Simulation summary

crystal, case, method, remark, thermodynamic charge transition level ε(+2/+1) referenced to the Al₀.₂₅Ga₀.₇₅As valence band maximum [eV], "E_C − E_t (+2/+1, Al₀.₂₅Ga₀.₇₅As) [eV]"
an As vacancy near the interface of pseudomorphic Al0.25Ga0.75As on GaAs(001), "7.8 Å into the Al0.25Ga0.75As from interface 2, at a site bonded to 1 Al + 3 Ga", HSE06, one site in one model; one charge is only metastable; this method missed its lab check, -0.17, 1.74